Crystal	Symmetry	Case	Theory	Result
RuCs2O3	P-62c	99Ru Mössbauer spectrum	r2SCAN+rVV10	isomer shift against Ru metal (Ru) 0.54 mm/s; quadrupole coupling (Ru) -0.68 mm/s; field gradient Vzz (Ru) -8.72 ×10²¹ V/m²; field gradient's asymmetry (Ru) 0.00
RuNbTa2	P4/mmm	99Ru Mössbauer spectrum	r²SCAN	isomer shift against Ru metal (Ru) 0.01 mm/s; quadrupole coupling (Ru) 0.73 mm/s; field gradient Vzz (Ru) 9.39 ×10²¹ V/m²; field gradient's asymmetry (Ru) 0.00
RuFeScP2	I-4m2	99Ru Mössbauer spectrum	r²SCAN	isomer shift against Ru metal (Ru) -0.27 mm/s; quadrupole coupling (Ru) 0.13 mm/s; field gradient Vzz (Ru) 1.68 ×10²¹ V/m²; field gradient's asymmetry (Ru) 0.00
RuAcAsH	P4/nmm	99Ru Mössbauer spectrum	r²SCAN	isomer shift against Ru metal (Ru) -0.55 mm/s; quadrupole coupling (Ru) 0.04 mm/s; field gradient Vzz (Ru) 0.51 ×10²¹ V/m²; field gradient's asymmetry (Ru) 0.00
RuMnTaTi	P4mm	99Ru Mössbauer spectrum	r²SCAN	isomer shift against Ru metal (Ru) 0.05 mm/s; quadrupole coupling (Ru) -0.04 mm/s; field gradient Vzz (Ru) -0.56 ×10²¹ V/m²; field gradient's asymmetry (Ru) 0.00
RuSr3C4	C2/m	99Ru Mössbauer spectrum	r²SCAN	isomer shift against Ru metal (Ru) -0.11 mm/s; quadrupole coupling (Ru) -2.21 mm/s; field gradient Vzz (Ru) -28.6 ×10²¹ V/m²; field gradient's asymmetry (Ru) 0.19
ZnRu2Cr	P4/mmm	99Ru Mössbauer spectrum	r²SCAN	isomer shift against Ru metal (Ru) -0.19 mm/s; quadrupole coupling (Ru) 0.00 mm/s; field gradient Vzz (Ru) 0.037 ×10²¹ V/m²; field gradient's asymmetry (Ru) 0.00
Zr2RuZn	P4/mmm	99Ru Mössbauer spectrum	r²SCAN	isomer shift against Ru metal (Ru) 0.03 mm/s; quadrupole coupling (Ru) -0.12 mm/s; field gradient Vzz (Ru) -1.57 ×10²¹ V/m²; field gradient's asymmetry (Ru) 0.00
IrRuCaP2	I-4m2	99Ru Mössbauer spectrum	r²SCAN	isomer shift against Ru metal (Ru) -0.51 mm/s; quadrupole coupling (Ru) -0.21 mm/s; field gradient Vzz (Ru) -2.71 ×10²¹ V/m²; field gradient's asymmetry (Ru) 0.00
Cr3RuRh2	P4/mmm	99Ru Mössbauer spectrum	r²SCAN	isomer shift against Ru metal (Ru) 0.08 mm/s; quadrupole coupling (Ru) 0.16 mm/s; field gradient Vzz (Ru) 2.11 ×10²¹ V/m²; field gradient's asymmetry (Ru) 0.00
RuMgB	Fddd	99Ru Mössbauer spectrum	r²SCAN	isomer shift against Ru metal (Ru) -0.13 mm/s; quadrupole coupling (Ru) 0.67 mm/s; field gradient Vzz (Ru) 8.63 ×10²¹ V/m²; field gradient's asymmetry (Ru) 0.36
RuMoTi3	Cmcm	99Ru Mössbauer spectrum	r²SCAN	isomer shift against Ru metal (Ru) 0.11 mm/s; quadrupole coupling (Ru) 0.09 mm/s; field gradient Vzz (Ru) 1.16 ×10²¹ V/m²; field gradient's asymmetry (Ru) 0.37
Ru(HF2)F4	P-1	99Ru Mössbauer spectrum	r2SCAN+rVV10	isomer shift against Ru metal (Ru) -0.01 mm/s; quadrupole coupling (Ru) 1.46 mm/s; field gradient Vzz (Ru) 18.8 ×10²¹ V/m²; field gradient's asymmetry (Ru) 0.02
RuKRbO4	P2_1/m	99Ru Mössbauer spectrum	r²SCAN	isomer shift against Ru metal (Ru) 0.46 mm/s; quadrupole coupling (Ru) -0.11 mm/s; field gradient Vzz (Ru) -1.40 ×10²¹ V/m²; field gradient's asymmetry (Ru) 0.57
Mo2RuNaO8	C2/m	99Ru Mössbauer spectrum	r²SCAN	isomer shift against Ru metal (Ru) -0.53 mm/s; quadrupole coupling (Ru) -1.47 mm/s; field gradient Vzz (Ru) -19.0 ×10²¹ V/m²; field gradient's asymmetry (Ru) 0.01
IrRuBiBa3O9	Cc	99Ru Mössbauer spectrum	r²SCAN	isomer shift against Ru metal (Ru) 0.00 mm/s; quadrupole coupling (Ru) 0.16 mm/s; field gradient Vzz (Ru) 2.08 ×10²¹ V/m²
Ba4RuRe2O12	R-3m	99Ru Mössbauer spectrum	r²SCAN	isomer shift against Ru metal (Ru) -0.71 mm/s; quadrupole coupling (Ru) -0.02 mm/s; field gradient Vzz (Ru) -0.22 ×10²¹ V/m²; field gradient's asymmetry (Ru) 0.00
Ag2RuMg8	Immm	99Ru Mössbauer spectrum	r²SCAN	isomer shift against Ru metal (Ru) -0.48 mm/s; quadrupole coupling (Ru) -0.30 mm/s; field gradient Vzz (Ru) -3.85 ×10²¹ V/m²; field gradient's asymmetry (Ru) 0.91
RuMn2V	F-43m	99Ru Mössbauer spectrum	r²SCAN	isomer shift against Ru metal (Ru) 0.04 mm/s; quadrupole coupling (Ru) 0.00 mm/s
Y2RuPd	P4/mmm	99Ru Mössbauer spectrum	r²SCAN	isomer shift against Ru metal (Ru) -0.15 mm/s; quadrupole coupling (Ru) -0.43 mm/s; field gradient Vzz (Ru) -5.60 ×10²¹ V/m²; field gradient's asymmetry (Ru) 0.00
RuNi3Y4Si4	P-4m2	99Ru Mössbauer spectrum	r²SCAN	isomer shift against Ru metal (Ru) -0.19 mm/s; quadrupole coupling (Ru) -0.36 mm/s; field gradient Vzz (Ru) -4.68 ×10²¹ V/m²; field gradient's asymmetry (Ru) 0.00
PdRh4Ru2	R-3m	99Ru Mössbauer spectrum	r²SCAN	isomer shift against Ru metal (Ru) 0.00 mm/s; quadrupole coupling (Ru) 0.12 mm/s; field gradient Vzz (Ru) 1.55 ×10²¹ V/m²; field gradient's asymmetry (Ru) 0.00
TiTa6Ru2	C2/m	99Ru Mössbauer spectrum	r²SCAN	isomer shift against Ru metal (Ru) 0.01 mm/s; quadrupole coupling (Ru) 0.46 mm/s; field gradient Vzz (Ru) 6.00 ×10²¹ V/m²; field gradient's asymmetry (Ru) 0.17
RuTcHf2	Fm-3m	99Ru Mössbauer spectrum	r²SCAN	isomer shift against Ru metal (Ru) -0.06 mm/s; quadrupole coupling (Ru) 0.00 mm/s